Simulation summary

diffusion of B along the fcc Ir Σ5 (310)[001] symmetric tilt GB | PBEsol (remark: the same calculation in r2SCAN missed its lab check) | E_m of interstitial B along [001] 1.27 eV | E_m of interstitial B along [13̄0] 1.17 eV
B diffusion along the coincidence interface of Rh(111) with Ti(0001), matched at 16:13 surface cells, rotated by 13.9°, Ti strained by 1.6% and 1.6% | r2SCAN (remark: this method missed its lab check; an idealized interface) | E_m of interstitial B along [1̄01] 1.56 eV | E_m of interstitial B along [12̄1] 1.56 eV
B diffusion along the Σ17 (530)[001] symmetric tilt grain boundary in bcc W | RPBE (remark: the same calculation in r2SCAN missed its lab check) | E_m of interstitial B along [001] 2.55 eV | E_m of interstitial B along [35̄0] 2.80 eV